First-principles data

rSCAN predicts that Ag₂TlAsS₄(001) surface [I222, No. 23] (slab thickness = 12.1 Å) (remark: doubtful: it includes the strain energy of another functional's geometry) has a surface energy γ of 0.18 J/m^2.
r2SCAN+D3(BJ) gives Y₆Bi₅Te [C2/m, No. 12] a ΔHf of -1.26 eV per atom.
HSE06 hybrid DFT predicts that the point defect V_S× in Cd₂OS [P3m1, No. 156] (36-atom supercell, elemental reference states) (remark: doubtful: it includes the strain energy of another functional's geometry) has a ΔEf of 1.42 eV.
HSE06 hybrid DFT predicts that the point defect V_Se× (site 2 of 3) in ordered Pb₂SnS₁.₅Se₁.₅ [Pmm2, No. 25] (24-atom host supercell) (remark: doubtful: the k-mesh, or the interpolation on it, may be too coarse) has a calculated widest gap in the density of states around EF of 0.246 eV and a calculated energy of the lowest unoccupied state relative to the highest occupied state of 0.246 eV.
MACE-MPA-0 (machine-learned potential) gives the point defect V_In× (site 1 of 4) in BaMg₄In₈ [C2/m, No. 12] (26-atom supercell, elemental reference states) a ΔEf of 0.68 eV.
HSE06 hybrid DFT predicts that the point defect Ni_Mo× in MoNi₂Si₂ [P4/mbm, No. 127] (30-atom host supercell) has an average DOS within approximately ±0.4 eV of the Fermi level of 0.158 states/eV per atom.
HSE06 hybrid DFT gives the point defect V_Ba× (next to 3 Se and 4 Te) in BaTeSe [Imm2, No. 44] (36-atom supercell, elemental reference states) (remark: doubtful: it includes the strain energy of another functional's geometry) a ΔEf of 5.54 eV.
vdW-DF2 predicts that the (010) surface of Y6Au5Sn [Cmmm] (15.2 Å film) (remark: doubtful: it includes the strain energy of another functional's geometry) has a surface energy γ of 0.80 J/m^2.
r2SCAN meta-GGA predicts that SrMgAu₂Zn₂(112̄0) surface [P3̄m1, No. 164] (slab thickness = 9.0 Å) has an average DOS within approximately ±0.2 eV of the Fermi level of 0.437 states/eV per atom.
EV93 gives the point defect V_Sb× in ordered BiSbSe₀.₅Te₂.₅ [C2/m, No. 12] (40-atom host supercell) (remark: doubtful) a total spin magnetic moment of the cell of 0.075 μ_B and a largest single-site spin moment (m_max) of 0.008 μ_B.
BEEF-vdW gives the point defect Pd_Pt (next to 1 Au and 11 Pt) in Pt₈Au [I4/mmm, No. 139] (1 of 24 replaced) an average DOS within approximately ±0.4 eV of the Fermi level of 1.497 states/eV per atom.
HISS gives the (110) surface of Fe3RhCo2 [P4/mmm] (4.0 Å film) a work function φ of 4.32 eV.
HSE06 hybrid DFT predicts that the point defect Vac_V× (next to 2 Rh and 6 V) in V₇Rh [Im3̄m, No. 229] (32-atom host supercell) has an average DOS within approximately ±0.4 eV of the Fermi level of 0.820 states/eV per atom.
PBEsol+DMFT gives Fe₃Co₄ [I4/mmm, No. 139] a maximum dynamically screened moment of a d shell in the paramagnetic state of 2.279 μ_B and a largest equal-time local magnetic moment of any d shell of 2.593 μ_B.
r2SCAN meta-GGA predicts that the point defect Hᵢ× in Zr₂VS₄Te₂ [Cm, No. 8] (27-atom host supercell) has an average DOS within approximately ±0.4 eV of the Fermi level of 0.269 states/eV per atom, an electron spin polarization in an energy window around EF of 57.51 %, a total spin magnetic moment of the cell of 4.929 μ_B and a largest single-site spin moment (m_max) of 1.713 μ_B.
HSE06 hybrid DFT gives the point defect Ge_P in ordered Ga₀.₅Al₀.₅P₀.₅As₀.₅ [P3m1, No. 156] (1 of 9 replaced) a calculated widest gap in the density of states around EF of 1.694 eV and a calculated energy of the lowest unoccupied state relative to the highest occupied state of 0.000 eV.
HSE06 hybrid DFT gives CaRh₂B₂(010) surface [Fddd, No. 70] (slab thickness = 6.9 Å) an average DOS within approximately ±0.2 eV of the Fermi level of 0.299 states/eV per atom.
r2SCAN meta-GGA gives Mg2Cu3Ge [R-3m] a lattice constant a of 5.012 angstrom and a lattice parameter c of 12.00 angstrom.
HSE06 hybrid DFT predicts that LaYNi₄Sn₂(112̄0) surface [P6̄m2, No. 187] (slab thickness = 8.7 Å) has a work function φ of 3.83 eV.
DFT (PBEsol) gives La₂RuCo₃(101̄0) surface [P6₃/mmc, No. 194] (slab thickness = 4.4 Å) a magnetic moment per atom of 0.70 Bohr magnetons per atom.
optB88-vdW gives a neutral Ag interstitial in CaLa2Ag6 [P6/mmm] (27-atom cell, from the pure elements) (remark: doubtful: it includes the strain energy of another functional's geometry) a ΔEf of 0.30 eV.
DFT (PBEsol) gives the point defect Au_Os in GdOs₂Si₂ [I4/mmm, No. 139] (1 of 10 replaced) a lattice constant a of 4.124 angstrom, a lattice parameter c of 9.781 angstrom, a mean distance between the dopant and its 4 nearest neighbours of 2.503 angstrom and a ΔV/V (per-atom volumes) of 0.530 %.
rVV10 gives TiMo₃Se₇Te [P1, No. 1] an average DOS within approximately ±0.4 eV of the Fermi level of 0.441 states/eV per atom.
PET-OMat-S (machine-learned potential) predicts that a neutral Ir vacancy (next to 4 Fe and 8 Ir) in FeIr2 [C2/c] (48-atom cell, Fe-rich) has a ΔEf of 1.74 eV.